{"compound": "CuMnCrO4", "space_group": "Imma", "method": "HSE06 hybrid DFT", "sizes of the largest moments within atomic spheres (Mn) [μB]": 3.05, "sizes of the largest moments within atomic spheres (Cr) [μB]": 2.46, "sizes of the largest moments within atomic spheres (Cu) [μB]": 0.22}
{"compound": "Ta4CuGa", "space_group": "I422, tetragonal", "method": "r2SCAN meta-GGA", "calculated band gap with spin-orbit coupling [eV]": 0.00}
{"compound": "La2Mg4RhIr", "space_group": "Amm2, orthorhombic", "method": "r2SCAN meta-GGA", "unscreened plasma energy of free electrons [eV]": 3.14, "least unscreened plasma energy over polarisations [eV]": 2.19, "lowest plasmon [eV]": 11.76, "sunlight absorbed by an opaque piece [%]": 43, "daylight through a 10 nm film [%]": 25, "width of hyperbolic range [eV]": 0.00}
{"compound": "CrZrTe4", "space_group": "P2/m, monoclinic", "method": "HSE06 hybrid DFT", "calculated band gap [eV]": 0.00}
{"compound": "RbMnTc2O8", "space_group": "P-3, trigonal", "method": "HSE06 hybrid DFT", "calculated gap of one spin [eV]": 2.58}
{"compound": "La5Y4Sc", "space_group": "P4/mmm", "method": "r2SCAN meta-GGA", "nearest neighbours (La–Sc) [Å]": 3.47, "nearest neighbours (La–Y) [Å]": 3.64}
{"compound": "Ti2AuN", "space_group": "Cmcm, orthorhombic", "method": "r2SCAN meta-GGA", "bulk modulus [GPa]": 189}
{"compound": "MnNiPtZn", "space_group": "I-4m2", "method": "r2SCAN meta-GGA", "reflectance (450 nm) [%]": 63, "reflectance (550 nm) [%]": 65, "reflectance (633 nm) [%]": 65, "reflectance (650 nm) [%]": 65}